Relaxed structures from a DFT study of interstitial H in amorphous In-Ga-Mg oxide (In:Ga:Mg = 1:1:1)

They can include metastable forms and reference structures, such as a clean host or a free molecule. Learned potentials proposed many of the starting structures, and made any amorphous part.

A periodic cell (Ga22HIn22Mg22O88, charge +1), relaxed in HSE06:
155
Lattice="12.4219 0 0 0 12.4219 0 0 0 12.4219" pbc="T T T"
In 1.555 1.153 0.11
O 8.781 7.281 0.074
Mg 9.707 9.164 0.06
O 9.459 2.495 0.186
Mg 10.555 0.158 0.444
O 3.515 6.881 0.473
O 11.072 10.646 0.531
O 0.929 5.991 0.661
Ga 8.248 3.678 0.85
Mg 7.204 8.112 0.843
O 7.954 9.953 0.763
O 11.084 8.023 1.102
O 5.291 8.609 1.231
O 1.355 11.628 1.228
In 5.082 0.901 1.385
Mg 1.927 7.742 1.466
O 6.049 11.568 1.46
Mg 5.242 3.908 1.63
O 5.953 5.717 1.692
O 6.876 2.807 1.785
Mg 9.758 6.73 1.808
O 11.919 3.486 1.945
Ga 4.675 7.02 1.908
O 8.877 4.872 2.129
O 1.687 1.725 2.153
Mg 0.521 5.14 2.311
Mg 4.811 10.159 2.378
O 10.994 0.093 2.545
Ga 7.491 10.905 2.488
O 4.434 2.438 2.624
O 2.45 4.652 2.645
In 11.047 10.319 2.568
O 8.201 7.579 2.743
O 2.841 9.515 2.675
Ga 2.245 11.274 2.754
O 11.244 6 3.046
O 3.963 12.034 2.98
Ga 2.689 2.914 3.059
In 0.104 1.218 3.326
In 10.457 3.961 3.298
In 7.273 5.81 3.322
O 1.394 7.049 3.313
O 9.136 10.647 3.277
O 7.459 0.294 3.506
Ga 7.307 2.276 3.523
O 6.367 9.847 3.523
O 4.081 7.022 3.587
Mg 9.432 0.21 3.703
O 9.164 2.29 3.708
Ga 12.094 7.372 3.899
O 11.77 9.15 4.032
Ga 2.703 5.719 4.207
O 1.285 11.99 4.175
Mg 2.806 8.443 4.347
O 7.026 4.053 4.439
In 7.796 8.736 4.494
In 4.072 0.92 4.592
O 11.763 2.481 4.736
O 2.608 2.35 4.816
O 6 1.774 4.948
O 4.158 4.622 5.034
O 6.764 6.87 5.088
O 9.991 4.524 5.278
O 1.407 4.659 5.505
In 7.268 0.137 5.737
O 9.387 0.342 5.715
Ga 5.622 3.535 5.659
O 2.792 6.961 5.658
In 9.811 2.447 5.775
O 11.916 7.116 5.753
O 9.155 9.106 5.9
O 3.063 9.707 5.895
In 4.902 6.502 6.006
Mg 11.08 9.066 6.118
In 1.676 11.283 6.11
Mg 7.899 4.928 6.237
O 6.697 10.689 6.185
Ga 2.856 3.668 6.324
Mg 4.773 10.647 6.326
O 3.707 12.382 6.349
Mg 0.19 3.167 6.446
Ga 10.775 5.779 6.395
O 12.079 10.806 6.495
O 8.103 2.995 6.837
O 9.115 6.207 6.949
In 1.265 6.306 6.93
O 4.484 2.788 6.988
O 6.025 4.874 6.998
In 10.765 12.162 7.236
O 11.134 1.996 7.338
Mg 8.104 9.889 7.32
O 1.726 2.603 7.623
O 3.125 5.019 7.725
O 11.991 5.112 7.655
O 4.589 7.607 7.743
O 6.8 0.611 7.8
Mg 3.558 1.324 7.972
O 10.711 8.273 8.047
In 3.13 9.231 8.15
O 2.029 11.178 8.194
O 9.289 11.174 8.242
O 4.924 10.309 8.252
Ga 7.73 2.104 8.355
Ga 4.839 4.2 8.418
Ga 9.136 7.324 8.355
O 1.743 7.688 8.396
O 7.656 8.349 8.472
Ga 5.854 11.766 8.849
O 11.704 0.218 9.146
Mg 3.382 6.451 9.081
Ga 10.992 1.975 9.199
In 5.946 7.682 9.29
O 6.502 3.09 9.447
Ga 0.734 11.555 9.412
O 9.14 1.892 9.531
O 3.718 3.012 9.493
In 1.676 3.62 9.542
O 4.515 0.417 9.552
Mg 11.345 5.408 9.638
O 5.195 5.617 9.653
O 9.436 6.036 9.656
Ga 11.246 8.784 9.684
H 6.999 3.766 9.938
O 11.831 3.424 9.962
O 7.143 11.04 9.959
Ga 9.052 11.08 10.037
O 0.23 9.889 10.058
O 3.529 8.214 10.242
O 2.006 5.604 10.282
Mg 1.505 7.768 10.41
O 11.96 7.214 10.463
O 9.801 9.475 10.568
In 4.869 2.178 10.951
Mg 3.608 11.797 10.972
O 1.657 11.936 10.973
Mg 8.358 1.495 11.329
Ga 9.054 5.87 11.421
O 6.082 7.561 11.377
Mg 5.817 5.528 11.566
O 4.732 10.396 11.648
O 9.06 12.141 11.552
O 1.541 3.201 11.725
O 7.653 4.651 11.764
Ga 4.514 8.549 11.823
O 6.436 1.117 11.877
O 10.802 5.3 11.976
In 6.731 11.211 11.96
O 11.95 1.257 12.152
O 4.574 4.046 12.219
In 2.597 4.994 12.202
In 0.575 10.408 12.172
O 3.675 0.943 12.27
In 11.548 3.281 12.278
Ga 11.979 6.956 12.327
O 1.202 8.491 12.271

A periodic cell (Ga22HIn22Mg22O88, charge -1), relaxed in r2SCAN:
155
Lattice="12.4219 0 0 0 12.4219 0 0 0 12.4219" pbc="T T T"
In 1.646 1.164 0.063
O 8.866 7.311 0.057
Mg 9.705 9.182 0.069
O 9.536 2.513 0.164
Mg 10.551 0.179 0.437
O 3.487 6.963 0.52
O 11.087 10.662 0.464
O 0.937 6.015 0.674
Mg 7.185 8.033 0.746
O 7.944 9.883 0.74
Ga 8.366 3.783 0.762
O 11.142 8.07 1.159
O 1.364 11.623 1.195
O 5.317 8.614 1.26
In 5.136 0.862 1.39
Mg 5.224 3.992 1.498
Mg 1.896 7.793 1.477
O 6.025 11.407 1.507
O 6.949 3.212 1.717
O 5.936 5.806 1.669
Mg 9.82 6.737 1.803
O 11.957 3.418 1.962
Ga 4.665 7.063 1.976
O 1.741 1.695 2.127
O 9.015 4.912 2.096
Mg 0.527 5.12 2.308
O 10.931 0.057 2.523
O 4.432 2.541 2.542
Mg 4.796 10.113 2.45
In 11.12 10.254 2.499
H 6.497 1.11 2.575
O 2.447 4.672 2.632
Ga 7.447 10.775 2.6
O 8.228 7.518 2.7
O 2.799 9.497 2.676
Ga 2.223 11.28 2.741
Ga 2.714 2.923 3.036
O 3.942 11.997 2.996
O 11.283 5.974 3.052
In 0.047 1.27 3.179
In 7.306 5.712 3.227
O 9.189 10.426 3.186
In 10.447 3.893 3.292
O 1.405 7.063 3.315
Ga 7.183 2.34 3.389
O 9.033 2.197 3.678
O 4.096 7.037 3.674
O 6.304 9.708 3.695
Mg 9.41 0.059 3.765
Ga 12.1 7.363 3.903
O 7.491 12.25 3.851
O 11.843 9.159 4.05
O 1.203 12 4.117
Ga 2.651 5.689 4.234
O 6.982 4.038 4.42
Mg 2.728 8.424 4.362
In 7.891 8.597 4.46
In 4.148 0.918 4.565
O 11.667 2.462 4.67
O 2.637 2.319 4.788
O 6.03 1.775 4.987
O 4.097 4.621 5.079
O 6.846 6.76 5.072
O 9.907 4.541 5.23
O 1.332 4.605 5.41
Ga 5.599 3.529 5.668
O 2.711 6.941 5.675
O 11.861 7.117 5.75
O 9.447 0.334 5.756
In 9.698 2.455 5.76
In 7.297 0.165 5.88
In 4.91 6.515 5.942
O 9.152 9.223 5.875
O 2.996 9.712 5.886
Mg 11.088 9.092 6.115
In 1.664 11.375 6.058
Mg 7.83 5.025 6.181
Ga 2.799 3.623 6.332
O 3.751 12.348 6.327
Mg 0.153 3.114 6.359
Ga 10.709 5.769 6.368
Mg 4.723 10.573 6.393
O 12.097 10.819 6.52
O 6.591 10.855 6.748
O 8.092 3.126 6.891
In 1.186 6.25 6.922
O 9.07 6.297 6.89
O 4.453 2.804 7.011
O 5.985 4.88 6.974
O 11.096 2.067 7.307
In 10.805 12.22 7.26
Mg 8.191 9.901 7.384
O 1.678 2.463 7.512
O 11.905 5.092 7.629
O 4.485 7.598 7.663
O 2.721 4.939 7.787
O 6.946 0.721 7.882
Mg 3.546 1.288 7.981
O 10.649 8.323 8.025
In 2.947 9.205 8.083
O 2.04 11.259 8.15
O 9.369 11.18 8.284
Ga 9.079 7.334 8.361
O 1.599 7.695 8.391
O 7.601 8.364 8.437
O 4.824 10.131 8.435
Ga 7.69 2.31 8.462
Ga 5.036 4.048 8.507
Ga 5.983 11.688 8.674
Mg 3.371 6.392 9.01
O 11.738 0.322 9.147
Ga 10.983 2.069 9.166
In 5.732 8.202 9.254
O 4.618 0.317 9.444
In 1.704 3.671 9.425
Ga 0.748 11.636 9.376
O 3.635 2.877 9.474
O 6.371 3.078 9.485
O 5.05 5.578 9.541
O 9.168 2.007 9.564
Mg 11.397 5.442 9.629
O 9.499 6.053 9.608
Ga 11.24 8.823 9.649
O 11.894 3.469 9.936
O 7.146 10.928 9.937
O 0.209 9.966 9.994
Ga 9.051 11.078 10.063
O 3.512 8.169 10.217
O 1.951 5.658 10.303
Mg 1.514 7.711 10.404
O 11.945 7.268 10.459
O 9.792 9.459 10.571
In 4.974 2.117 10.862
Mg 3.683 11.739 10.865
O 1.722 11.952 10.921
Mg 8.369 1.533 11.325
Mg 5.917 5.454 11.259
O 6.057 7.565 11.292
Ga 9.126 5.923 11.372
O 9.074 12.166 11.538
O 4.719 10.309 11.618
O 7.744 4.757 11.734
O 1.521 3.236 11.759
O 6.492 1.036 11.91
Ga 4.469 8.465 11.873
O 10.864 5.328 11.963
In 6.711 11.15 11.977
O 4.589 4.102 12.099
In 0.589 10.447 12.1
O 3.755 0.89 12.22
O 12.013 1.229 12.182
In 11.653 3.284 12.241
In 2.628 5.02 12.177
O 1.189 8.506 12.239
Ga 12.009 7.003 12.326

A periodic cell (Ga22HIn22Mg22O88, charge -1), relaxed in HSE06:
155
Lattice="12.4219 0 0 0 12.4219 0 0 0 12.4219" pbc="T T T"
In 1.648 1.169 0.072
O 9.535 2.542 0.136
O 8.856 7.313 0.067
Mg 9.706 9.181 0.068
Mg 10.585 0.154 0.432
O 3.495 6.952 0.519
O 11.114 10.645 0.487
O 0.944 6.013 0.661
Mg 7.189 8.052 0.748
O 7.939 9.896 0.724
Ga 8.37 3.796 0.757
O 11.138 8.049 1.134
O 1.394 11.624 1.192
O 5.32 8.6 1.258
In 5.124 0.867 1.393
Mg 5.261 3.984 1.461
Mg 1.895 7.765 1.466
O 6.022 11.418 1.511
O 6.969 3.181 1.704
O 5.935 5.792 1.701
Mg 9.813 6.741 1.81
O 11.924 3.441 1.936
Ga 4.665 7.052 1.975
O 1.712 1.713 2.133
O 9.007 4.913 2.106
Mg 0.507 5.115 2.284
Mg 4.806 10.107 2.445
O 10.946 0.053 2.537
O 4.414 2.571 2.478
In 11.094 10.261 2.512
H 6.445 1.111 2.612
Ga 7.438 10.807 2.615
O 2.402 4.673 2.663
O 8.231 7.515 2.721
O 2.824 9.511 2.691
Ga 2.242 11.284 2.743
Ga 2.717 2.927 3.026
O 3.948 12.023 3.004
O 11.284 5.979 3.052
In 0.061 1.238 3.209
In 7.308 5.714 3.238
O 9.176 10.462 3.173
In 10.448 3.895 3.288
O 1.403 7.09 3.316
Ga 7.185 2.34 3.392
O 9.036 2.208 3.687
O 4.086 7.031 3.669
O 6.312 9.722 3.692
Mg 9.411 0.078 3.77
Ga 12.101 7.363 3.905
O 7.496 12.282 3.861
O 11.798 9.149 4.039
O 1.23 11.993 4.131
Ga 2.636 5.695 4.238
O 6.978 4.035 4.416
Mg 2.746 8.421 4.359
In 7.864 8.59 4.463
In 4.134 0.907 4.591
O 11.678 2.451 4.659
O 2.662 2.331 4.78
O 6.006 1.778 4.992
O 4.091 4.633 5.087
O 6.823 6.765 5.066
O 9.939 4.529 5.232
O 1.331 4.604 5.435
Ga 5.584 3.534 5.655
O 2.704 6.939 5.675
O 11.859 7.119 5.749
O 9.441 0.344 5.766
In 9.712 2.456 5.76
In 7.295 0.177 5.883
In 4.904 6.504 5.944
O 9.123 9.221 5.867
O 3.005 9.707 5.895
Mg 11.061 9.093 6.104
In 1.653 11.337 6.067
Mg 7.831 5.006 6.192
Mg 0.166 3.098 6.347
Ga 2.797 3.635 6.34
O 3.723 12.35 6.345
Ga 10.715 5.77 6.369
Mg 4.707 10.591 6.425
O 12.074 10.827 6.487
O 6.579 10.876 6.75
O 8.118 3.122 6.897
In 1.188 6.25 6.932
O 9.07 6.285 6.886
O 4.449 2.817 7.013
O 5.989 4.87 6.963
O 11.106 2.061 7.295
In 10.797 12.21 7.26
Mg 8.181 9.909 7.382
O 1.684 2.474 7.518
O 11.902 5.123 7.643
O 4.492 7.59 7.656
O 2.717 4.943 7.793
O 6.944 0.726 7.879
Mg 3.555 1.309 7.984
O 10.637 8.338 8.028
In 2.96 9.187 8.087
O 2.008 11.193 8.149
Ga 9.075 7.339 8.346
O 9.364 11.18 8.288
O 1.612 7.689 8.395
O 7.597 8.368 8.432
O 4.832 10.12 8.444
Ga 7.701 2.305 8.462
Ga 5.047 4.041 8.504
Ga 5.987 11.691 8.679
Mg 3.378 6.386 9.011
O 11.76 0.325 9.116
Ga 10.994 2.067 9.152
In 5.734 8.185 9.24
O 4.61 0.31 9.44
In 1.714 3.672 9.424
Ga 0.747 11.62 9.389
O 3.643 2.877 9.477
O 6.374 3.067 9.478
O 5.064 5.577 9.521
O 9.179 2 9.557
Mg 11.384 5.439 9.631
O 9.495 6.077 9.61
Ga 11.235 8.815 9.657
O 11.904 3.463 9.928
O 0.176 9.977 10.025
O 7.149 10.96 9.954
Ga 9.053 11.074 10.069
O 3.52 8.163 10.213
O 1.971 5.645 10.306
Mg 1.526 7.692 10.41
O 11.956 7.264 10.455
O 9.787 9.454 10.574
In 4.982 2.105 10.852
Mg 3.682 11.743 10.875
O 1.724 11.945 10.925
Mg 5.916 5.46 11.24
Mg 8.387 1.516 11.327
O 6.052 7.568 11.274
Ga 9.12 5.936 11.371
O 9.121 12.17 11.532
O 4.709 10.308 11.632
O 7.738 4.779 11.74
O 1.526 3.233 11.758
O 6.492 1.024 11.899
O 10.861 5.325 11.937
Ga 4.47 8.459 11.868
In 6.69 11.143 11.982
O 4.594 4.117 12.081
In 0.611 10.436 12.117
O 3.756 0.9 12.218
O 12.023 1.232 12.187
In 11.644 3.276 12.234
In 2.633 5.01 12.169
O 1.212 8.507 12.237
Ga 12 6.981 12.316

A periodic cell (Ga22HIn22Mg22O88, charge -1), relaxed in r2SCAN:
155
Lattice="12.4219 0 0 0 12.4219 0 0 0 12.4219" pbc="T T T"
In 1.605 1.151 0.084
O 8.863 7.331 0.122
Mg 9.839 9.17 0.141
O 9.478 2.489 0.199
Mg 10.593 0.095 0.451
O 3.538 6.795 0.531
O 0.973 5.969 0.582
O 11.168 10.632 0.595
O 11.407 7.929 0.776
Mg 7.179 8.12 0.788
O 7.973 9.979 0.794
Ga 8.289 3.7 0.866
O 5.242 8.618 1.25
O 1.393 11.688 1.24
Mg 1.863 7.711 1.349
In 5.141 0.925 1.384
O 5.985 11.52 1.453
Mg 5.246 3.926 1.601
O 6.881 2.836 1.759
O 5.932 5.711 1.755
O 11.932 3.555 1.923
Mg 9.829 6.929 1.858
Ga 4.676 7.024 1.972
O 1.674 1.778 2.133
O 8.927 4.931 2.116
Mg 0.548 5.211 2.3
H 10.014 8.8 2.346
Mg 4.752 10.159 2.394
Ga 7.431 10.915 2.502
O 10.94 0.102 2.568
O 4.45 2.461 2.63
O 2.485 4.679 2.623
O 8.087 7.606 2.715
O 2.811 9.553 2.719
In 10.91 10.3 2.718
Ga 2.222 11.305 2.787
O 11.256 6.099 3.044
O 3.953 12.055 2.994
Ga 2.698 2.937 3.055
O 1.399 7.038 3.245
In 0.076 1.255 3.291
In 10.468 4.01 3.29
In 7.305 5.808 3.317
O 7.348 0.386 3.459
Ga 7.242 2.334 3.526
O 8.986 10.792 3.478
O 6.295 9.862 3.556
Mg 9.353 0.318 3.68
O 9.112 2.352 3.697
O 4.119 7.056 3.683
Ga 12.13 7.462 3.909
Ga 2.645 5.714 4.232
O 12.028 9.263 4.153
O 1.284 12.078 4.2
Mg 2.732 8.459 4.345
O 6.958 4.066 4.431
In 7.804 8.785 4.481
In 4.057 0.926 4.605
O 11.693 2.537 4.698
O 2.596 2.366 4.809
O 5.962 1.804 4.999
O 4.097 4.647 5.079
O 6.856 6.842 5.14
O 9.878 4.602 5.229
O 1.34 4.646 5.416
In 7.239 0.149 5.721
O 9.352 0.396 5.7
Ga 5.574 3.556 5.688
O 2.691 6.979 5.653
In 9.735 2.512 5.782
O 11.88 7.131 5.755
In 4.905 6.551 5.902
O 9.204 9.079 5.893
O 3.055 9.73 5.877
In 1.67 11.327 6.125
Mg 7.829 5.018 6.233
Mg 11.133 9.084 6.167
O 6.728 10.663 6.154
Ga 2.793 3.665 6.348
Mg 4.798 10.62 6.293
Mg 0.151 3.167 6.416
Ga 10.707 5.814 6.359
O 3.734 12.372 6.377
O 12.082 10.839 6.547
O 8.049 3.055 6.867
In 1.192 6.292 6.94
O 4.437 2.827 7.021
O 5.983 4.894 6.995
O 9.083 6.216 7.017
In 10.734 12.2 7.221
O 11.102 2.004 7.309
Mg 8.129 9.89 7.299
O 1.682 2.496 7.551
O 11.898 5.052 7.588
O 4.553 7.578 7.651
O 6.84 0.57 7.786
O 2.725 4.97 7.78
Mg 3.524 1.333 8.001
O 10.697 8.285 8.069
In 3.11 9.214 8.081
O 4.978 10.233 8.233
O 9.317 11.137 8.245
O 2.029 11.166 8.214
Ga 7.652 2.155 8.401
Ga 9.085 7.379 8.387
O 1.703 7.72 8.385
Ga 5.09 4.053 8.531
O 7.598 8.396 8.468
Ga 5.878 11.735 8.827
Mg 3.4 6.379 8.992
O 11.7 0.211 9.142
Ga 10.985 1.963 9.179
In 5.815 7.868 9.316
O 6.384 2.984 9.437
In 1.701 3.694 9.443
Ga 0.718 11.527 9.438
O 4.522 0.359 9.53
O 9.14 1.887 9.51
O 3.676 2.975 9.492
Mg 11.254 5.339 9.54
O 5.153 5.612 9.588
O 9.415 6.117 9.693
Ga 11.267 8.732 9.721
O 11.857 3.409 9.904
O 7.171 11.014 9.95
Ga 9.086 11.047 10.047
O 3.683 8.156 10.111
O 0.235 9.854 10.113
O 2.072 5.653 10.326
O 12.066 7.125 10.352
Mg 1.604 7.76 10.396
O 9.817 9.434 10.607
In 4.963 2.14 10.887
Mg 3.614 11.768 10.971
O 1.668 11.942 10.969
Mg 8.384 1.493 11.319
Mg 5.851 5.482 11.436
Ga 9.005 5.912 11.444
O 6.056 7.547 11.413
O 9.127 12.136 11.534
O 4.742 10.347 11.589
O 1.506 3.202 11.716
O 10.761 5.161 11.823
O 6.491 1.043 11.904
O 7.661 4.717 11.856
Ga 4.364 8.519 11.877
In 6.716 11.173 11.954
Ga 11.923 6.61 12.133
O 1.913 8.751 12.145
O 11.975 1.208 12.165
O 4.633 4.005 12.179
In 2.668 4.93 12.19
In 0.653 10.352 12.24
O 3.727 0.939 12.254
In 11.595 3.219 12.251

A periodic cell (Ga22HIn22Mg22O88, charge -1), relaxed in HSE06:
155
Lattice="12.4219 0 0 0 12.4219 0 0 0 12.4219" pbc="T T T"
In 1.601 1.163 0.092
O 8.859 7.328 0.121
Mg 9.848 9.162 0.145
O 9.469 2.515 0.175
Mg 10.626 0.071 0.44
O 3.54 6.781 0.528
O 0.978 5.957 0.564
O 11.207 10.619 0.585
O 11.398 7.893 0.795
Mg 7.191 8.127 0.799
O 7.949 9.995 0.781
Ga 8.291 3.715 0.865
O 5.246 8.603 1.247
O 1.439 11.688 1.233
Mg 1.857 7.672 1.329
In 5.096 0.914 1.391
O 5.991 11.542 1.474
Mg 5.27 3.916 1.571
O 6.9 2.844 1.77
O 5.924 5.7 1.78
O 11.897 3.604 1.887
Mg 9.829 6.933 1.859
Ga 4.671 7.013 1.968
O 1.634 1.791 2.143
O 8.927 4.927 2.129
H 9.909 8.859 2.209
Mg 0.529 5.22 2.284
Mg 4.774 10.152 2.397
Ga 7.44 10.914 2.503
O 10.95 0.085 2.566
O 4.429 2.483 2.58
O 2.441 4.679 2.651
O 8.096 7.587 2.734
In 10.873 10.281 2.688
O 2.851 9.577 2.751
Ga 2.25 11.313 2.79
Ga 2.687 2.937 3.047
O 3.963 12.091 3.008
O 11.25 6.102 3.061
O 1.395 7.061 3.241
In 0.086 1.198 3.323
In 10.473 4.008 3.29
In 7.302 5.795 3.321
O 7.367 0.398 3.492
Ga 7.26 2.334 3.53
O 6.315 9.854 3.549
O 8.99 10.807 3.47
Mg 9.367 0.318 3.687
O 9.13 2.354 3.707
O 4.106 7.047 3.673
Ga 12.133 7.453 3.921
O 11.931 9.242 4.131
Ga 2.639 5.719 4.234
O 1.306 12.057 4.212
Mg 2.767 8.457 4.347
O 6.977 4.061 4.446
In 7.783 8.755 4.485
In 4.047 0.932 4.633
O 11.715 2.509 4.688
O 2.613 2.379 4.803
O 5.946 1.81 4.991
O 4.101 4.659 5.086
O 6.823 6.843 5.123
O 9.935 4.575 5.244
O 1.343 4.649 5.441
In 7.245 0.158 5.721
O 9.354 0.396 5.712
Ga 5.568 3.56 5.677
O 2.692 6.978 5.653
In 9.757 2.5 5.781
O 11.89 7.135 5.766
In 4.9 6.54 5.912
O 9.161 9.082 5.897
O 3.059 9.729 5.892
In 1.659 11.298 6.136
Mg 7.842 4.985 6.25
Mg 11.095 9.088 6.151
O 6.7 10.694 6.162
Mg 4.778 10.65 6.32
Mg 0.165 3.153 6.404
Ga 2.796 3.678 6.355
Ga 10.724 5.811 6.367
O 3.7 12.383 6.389
O 12.062 10.843 6.517
O 8.084 3.047 6.877
O 4.436 2.835 7.017
O 5.992 4.883 6.992
O 9.088 6.217 6.992
In 1.203 6.295 6.951
In 10.723 12.185 7.23
O 11.113 1.993 7.302
Mg 8.098 9.899 7.303
O 1.689 2.513 7.561
O 11.908 5.08 7.609
O 4.565 7.578 7.651
O 6.839 0.579 7.784
O 2.737 4.978 7.783
Mg 3.531 1.354 8.004
O 10.684 8.302 8.07
In 3.127 9.206 8.091
O 4.962 10.26 8.242
O 2.004 11.124 8.211
O 9.303 11.134 8.254
Ga 7.663 2.154 8.405
Ga 9.083 7.38 8.364
O 1.727 7.715 8.392
Ga 5.097 4.048 8.527
O 7.588 8.385 8.468
Ga 5.877 11.75 8.83
Mg 3.401 6.38 8.995
O 11.71 0.211 9.124
Ga 10.991 1.963 9.168
In 5.827 7.811 9.312
O 6.386 2.98 9.432
In 1.71 3.693 9.444
Ga 0.716 11.522 9.442
O 4.517 0.369 9.533
O 9.147 1.883 9.511
O 3.687 2.984 9.491
Mg 11.252 5.339 9.549
O 5.167 5.614 9.578
O 9.412 6.128 9.681
Ga 11.261 8.734 9.723
O 11.864 3.401 9.899
O 7.162 11.046 9.972
O 3.699 8.154 10.118
O 0.216 9.865 10.124
Ga 9.076 11.041 10.059
O 2.079 5.643 10.321
O 12.066 7.133 10.354
Mg 1.609 7.746 10.399
O 9.813 9.431 10.612
In 4.968 2.14 10.882
Mg 3.611 11.78 10.973
O 1.668 11.946 10.967
Mg 8.392 1.479 11.325
Mg 5.854 5.48 11.429
Ga 9.006 5.921 11.432
O 6.059 7.541 11.406
O 9.157 12.139 11.533
O 4.727 10.357 11.616
O 1.522 3.198 11.704
O 10.764 5.163 11.787
O 6.482 1.043 11.905
O 7.661 4.737 11.862
Ga 4.389 8.516 11.87
In 6.689 11.183 11.966
Ga 11.922 6.604 12.129
O 1.891 8.736 12.149
O 3.719 0.951 12.247
O 11.982 1.22 12.176
In 11.574 3.218 12.246
O 4.635 4.014 12.162
In 2.671 4.924 12.174
In 0.685 10.36 12.236

A periodic cell (Ga22HIn22Mg22O88, charge -1), relaxed in r2SCAN:
155
Lattice="12.4219 0 0 0 12.4219 0 0 0 12.4219" pbc="T T T"
In 1.586 1.18 0.088
O 9.57 2.663 0.12
O 8.814 7.382 0.065
Mg 9.721 9.222 0.067
Mg 10.449 0.217 0.497
O 3.473 6.902 0.517
O 11.019 10.701 0.55
O 0.914 5.996 0.694
O 7.921 10.084 0.721
Mg 7.214 8.21 0.796
Ga 8.31 3.755 0.866
O 11.106 8.074 1.146
O 1.321 11.638 1.245
O 5.377 8.37 1.341
In 5.109 0.54 1.409
O 8.621 0.22 1.454
H 8.155 1.072 1.496
Mg 5.344 3.706 1.5
Mg 1.893 7.777 1.505
O 7.035 2.74 1.772
Mg 9.757 6.782 1.821
O 5.887 5.511 1.862
O 11.964 3.47 1.999
Ga 4.657 6.832 1.974
O 1.784 1.729 2.127
Mg 4.684 10.013 2.095
O 8.901 4.937 2.171
Mg 0.549 5.145 2.358
Ga 7.608 11.131 2.389
O 4.524 2.294 2.59
O 2.508 4.651 2.618
In 11.074 10.35 2.612
O 11.111 0.064 2.687
O 8.188 7.655 2.692
O 2.726 9.429 2.655
Ga 2.214 11.217 2.745
Ga 2.819 2.914 3.018
O 3.982 11.87 2.951
O 11.225 6.005 3.057
O 6.331 10.094 3.211
In 0.169 1.314 3.289
In 10.456 3.972 3.325
O 1.357 6.992 3.328
O 9.13 10.616 3.335
In 7.277 5.892 3.362
Mg 9.403 0.262 3.605
Ga 7.248 2.318 3.586
O 4.019 7.008 3.639
O 7.35 0.314 3.657
O 9.127 2.306 3.71
Ga 12.067 7.372 3.913
O 11.859 9.17 4.059
Ga 2.65 5.694 4.248
O 1.385 12.053 4.186
In 7.738 8.968 4.347
Mg 2.745 8.427 4.368
In 4.092 0.859 4.537
O 7.005 4.106 4.461
O 11.727 2.539 4.694
O 2.662 2.347 4.779
O 5.941 1.834 5.004
O 6.674 7.103 4.997
O 4.096 4.654 5.102
O 9.913 4.527 5.314
O 1.352 4.634 5.433
O 9.392 0.306 5.684
Ga 5.572 3.576 5.671
O 2.715 6.969 5.695
In 7.252 0.134 5.793
In 9.783 2.412 5.769
O 11.855 7.114 5.764
O 9.166 9.05 5.792
O 3.059 9.72 5.9
In 4.902 6.572 5.958
O 6.707 10.584 6.032
Mg 11.071 9.061 6.106
In 1.687 11.341 6.114
Mg 7.913 4.832 6.263
Mg 0.183 3.158 6.38
Ga 2.809 3.647 6.352
Ga 10.692 5.801 6.42
Mg 4.8 10.611 6.351
O 3.79 12.369 6.363
O 12.097 10.787 6.522
O 8.008 2.889 6.77
O 4.454 2.854 7.043
O 6.027 4.932 6.956
O 9.024 6.207 6.982
In 1.191 6.287 6.951
Mg 8.118 9.817 7.195
In 10.744 12.148 7.222
O 11.183 1.985 7.259
O 1.696 2.492 7.533
O 11.909 5.114 7.661
O 4.494 7.611 7.716
O 2.734 4.973 7.809
O 6.817 0.496 7.855
Mg 3.552 1.324 8.029
O 10.643 8.284 8.033
In 3.041 9.231 8.107
O 9.217 11.13 8.168
O 2.055 11.216 8.195
O 5.017 10.179 8.313
Ga 7.602 2.144 8.379
Ga 9.054 7.333 8.389
O 1.652 7.725 8.413
Ga 5.055 4.096 8.494
O 7.612 8.415 8.464
Mg 3.371 6.418 9.038
Ga 5.872 11.713 8.964
O 11.71 0.243 9.113
Ga 11.055 2.03 9.109
O 9.208 2.056 9.34
O 6.356 3.047 9.348
In 5.779 8.092 9.295
In 1.709 3.715 9.446
Ga 0.743 11.591 9.412
O 3.642 2.923 9.491
O 4.48 0.275 9.635
O 5.091 5.621 9.567
Mg 11.334 5.43 9.663
O 9.435 6.071 9.675
Ga 11.242 8.79 9.656
O 11.893 3.454 9.922
O 0.207 9.926 10.042
Ga 8.98 11.015 9.958
O 3.553 8.298 10.223
O 7.056 10.93 10.155
O 2.008 5.691 10.35
Mg 1.511 7.761 10.419
O 11.952 7.243 10.458
O 9.795 9.473 10.559
In 4.954 2.183 10.896
O 1.655 11.947 10.984
Mg 8.592 1.752 11.134
Mg 3.609 11.712 11.17
Mg 5.875 5.487 11.344
O 6.016 7.606 11.336
O 9.161 12.279 11.278
Ga 9.071 5.934 11.445
O 6.737 1.371 11.565
O 1.497 3.248 11.76
O 7.676 4.776 11.862
O 10.829 5.36 11.981
Ga 4.411 8.459 11.969
In 7.125 11.774 12.107
O 11.952 1.258 12.235
O 4.607 4.076 12.153
In 2.615 4.994 12.23
In 0.532 10.437 12.176
O 3.727 0.98 12.271
In 11.659 3.331 12.286
Ga 12 7.005 12.342
O 1.152 8.49 12.273
O 4.243 10.278 12.348
